Formula	Symmetry	System	Theory	Remark	Conduction-band effective mass [m_e]
W3MoS5Se3	Pm, monoclinic	-	GLLB-SC	doubtful	0.78
AgBiCl4	-	two-dimensional crystal	RPBE+D3	-	0.57
W2Mo2SSe7	Pm, monoclinic	+1.5% equibiaxial strain in (001)	GFN1-xTB (tight binding)	doubtful: it relaxed to a cell whose proportions differ from the given one's by over 8%	1.01
InScN2	Cm	-	PBEsol	-	0.26
WMoS2Se2	Cm, monoclinic	-1.5% equibiaxial strain in (100)	LDA	-	0.57
In2AlP2Sb	Imm2	-1% uniaxial strain along [001]	PBEsol	-	0.06
Al2B2N3As	Pmm2, orthorhombic	8 GPa	mBJ	-	0.30
HfSnGe2O8	Cmm2, orthorhombic	-	mBJ	-	0.36
SrLaGaO4	I4mm, tetragonal	-1.5% equibiaxial strain in (110)	PBEsol	-	0.63
Sc2GaAlO6	Cm, monoclinic	ε_[100] = +1.5%, uniaxial	optB88-vdW	-	0.61
ZrSiO4	Pmma	-	r2SCAN	-	0.95
SnSiO4	P2, monoclinic	-	mBJ	-	0.65